Computed values

hybrid DFT (HSE06) run on Bi₂SSe₂, Va_Se (q = 0) center (6-fold site) in a sheet, cell size N_atoms = 35 (remark: doubtful) finished: VBM depth below vacuum = 5.94 eV
r2SCAN+SOC run on Sn₂Au₉Ba₃ (C2/m), Va_Sn (q = 0) center, 28-atom supercell, referenced to the pure elements (remark: doubtful: it includes the strain energy of another functional's geometry) finished: formation energy = 0.95 eV
hybrid DFT (HSE06) run on InKAs (P1̄) finished: effective mass of electrons = 0.19 m_e
DFT (r2SCAN) run on AlGa₅N₂As₄ (Cm) finished: ΔEf = -0.34 eV per atom
DFT (r2SCAN) run on Y₂CaO₄ (Cmcm), vanadium replacing yttrium, substitution level 1/8 finished: total spin magnetic moment of the cell = 2 μ_B, largest atomic spin magnetic moment = 1.600 μ_B
r2SCAN+SOC run on Bi₂Zr₆Mg (P6̄2m), (101̄0) slab, 13.5 Å thick finished: E_vac − EF = 3.47 eV
MACE-MPA-0 (machine-learned potential) run on Ti4AuGaC2 (P-6m2) finished: elastic constant C44 = 51.74 GPa, νH = 0.301, polycrystalline longitudinal elastic wave velocity vl = 5.593 km/s, polycrystalline transverse sound velocity = 2.986 km/s, θD^el = 412.8 K
MVS run on PbF₃, (001)-cut slab, ≈9-Å-thick layer finished: E_vac − E_CBM = 5.41 eV
optB88-vdW run on GaNbZr (P4/nmm), (100) slab, 5.7 Å thick finished: density of states N(E) averaged over approximately EF ± 0.2 eV = 1.185 states/eV per atom
optB88-vdW run on Ta₂MnF₁₂, two-dimensional (2D) nanosheet finished: VBM depth below vacuum = 7.28 eV
DFT (r2SCAN) run on Ag2Al (Cm) finished: density of states N(E) averaged over approximately EF ± 0.2 eV = 0.246 states/eV per atom
DFT (r2SCAN) run on HfTi4C5 (I4/mmm), neutral Ti vacancy (site 2 of 2), 50-atom cell, from the pure elements (remark: doubtful: the cell's symmetry or starting geometry may have kept it from a lower structure) finished: formation energy = 9.38 eV
DFT (r2SCAN) run on Sr2NiPt3SiGe3 (P-4m2) finished: calculated band gap = 0.00 eV
DFT (r2SCAN) run on rhombohedral barium bismuth oxide, Sr_Bi center (site 2 of 2), substitution level 1/8 finished: calculated maximum gap around the Fermi energy = 0.348 eV, calculated ε(lowest unoccupied) − ε(highest occupied) = 0.000 eV
DFT (LDA) run on scheelite-type scandium orthovanadate (I4₁/a), Ti_V center, substitution level 1/8 (remark: doubtful: it includes the strain energy of another functional's geometry) finished: substitutional energy = 0.28 eV
hybrid DFT (HSE06) run on Bi₂Te₂Se (P2₁/m), (001) slab, 11.9 Å thick finished: calculated band gap = 0.65 eV [experiment: bulk Bi2Te2Se (R-3m): band gap 0.3 eV]
DFT (r2SCAN) run on ZnPdF₆ (R3̄) finished: lattice parameter along the a axis = 4.954 angstrom, unit cell dimension c = 13.65 angstrom, mass density = 4.909 g/cm3, average nearest-neighbor distance = 1.932 angstrom, smallest interatomic separation = 1.921 angstrom [experiment: a = 4.95, c = 13.69 Å (LiSbF6 type), density 4.9 g/cm³ (LiSbF6 type, X-ray)]
DFT-PBEsol run on PtCo₄Rh₂ (R3m), (112̄0) slab, 6.5 Å thick finished: E_vac − EF = 4.69 eV
DFT-PBEsol run on YBa₂O₃F (P4/nmm), Rb_Ba center (5-fold site), substitution level 1/8 (remark: doubtful: the moment doesn't fit the electron count, so bands are partly filled on this k-mesh) finished: total spin magnetic moment of the cell = 0.802 μ_B, largest atomic spin magnetic moment = 0.163 μ_B
DFT (r2SCAN) run on AlB₂P₃ (P6₃mc), Si_B center (site 2 of 2), substitution level 1/16 finished: substitutional energy = 1.24 eV
N12-SX run on Ga₈P₆AsSb (Amm2) finished: calculated maximum gap around the Fermi energy = 1.715 eV, calculated ε(lowest unoccupied) − ε(highest occupied) = 1.715 eV
mBEEF run on Sn₅In₇ (Pmm2) (remark: doubtful: it includes the strain energy of another functional's geometry) finished: ΔEf = 0.05 eV per atom
DFT-PBEsol run on hexagonal lanthanum sesquioxide, Cd_La center, substitution level 1/18 finished: lattice parameter along the a axis = 3.905 angstrom, unit cell dimension c = 6.036 angstrom, average distance from the dopant site to its 7 nearest neighbors = 2.633 angstrom, relative change in mean atomic volume = -0.143 %
DFT (r2SCAN) run on ZnPt₅Ta₄ (P4/mmm), Pd_Pt center (site 1 of 3), 4% Pd doping finished: lattice parameter along the a axis = 2.816 angstrom, unit cell dimension c = 19.84 angstrom, average distance from the dopant site to its 12 nearest neighbors = 2.842 angstrom, relative change in mean atomic volume = -0.136 %
DFT (r2SCAN) run on lutetium orthoniobate (LuNbO₄) (P2/c) finished: average bond length from Nb to its 6 closest atoms = 2.035 angstrom
DFT (LDA) run on Rh₅Sc₆Ge (Immm), (001) slab, 20.5 Å thick (remark: doubtful: it includes the strain energy of another functional's geometry) finished: specific surface energy = 1.93 J/m^2
DFT-PBEsol run on RbAu2PSe4 (I222), (001) surface, 13.1 Å film finished: E_vac − E_CBM = 3.90 eV
HSE06+D3(BJ) run on ZrHg₃Se₂Cl₆ (P2₁/c), Ga_Hg center (site 1 of 2), substitution level 1/6 finished: calculated maximum gap around the Fermi energy = 1.678 eV, calculated ε(lowest unoccupied) − ε(highest occupied) = 0.753 eV, total spin magnetic moment of the cell = 1 μ_B, largest atomic spin magnetic moment = 0.266 μ_B
DFT-PBEsol run on VYO₃ (Pnma), P_O center (5-fold site), substitution level 1/24 finished: substitutional energy = 6.24 eV
SevenNet-0 (machine-learned potential) run on Ni₂Mo (Cmcm) (remark: without LO-TO splitting) finished: top zone-centre optical mode = 237 cm^-1
DFT (r2SCAN) run on Fe₃Cr₃GeAs₂ (P6̄2m), (101̄0) slab, 10.2 Å thick (remark: doubtful) finished: E_vac − EF = 4.17 eV
SCAN+rVV10 run on FeCo5Ga6 (C2/m), Cd substituting for Ga (next to 6 Co and 2 Fe), 1 in 12 finished: density of states N(E) averaged over approximately EF ± 0.4 eV = 0.388 states/eV per atom